RPBE//r2SCAN+rVV10 gives a neutral P atom on As's site in clean InAs(111)B-2×2 (1.92 nm² cell) (remark: r2SCAN+rVV10 missed its lab check) a segregation energy from the fifth atomic layer to an adatom's place (negative if favourable) of 0.20 eV, a segregation energy from the fifth atomic layer to the top atomic layer (a site that bears an adatom) (negative if favourable) of 0.01 eV, a segregation energy from the fifth atomic layer to the top atomic layer (a threefold site) (negative if favourable) of 0.17 eV and a segregation energy from the fifth atomic layer to the third atomic layer (negative if favourable) of -0.07 eV.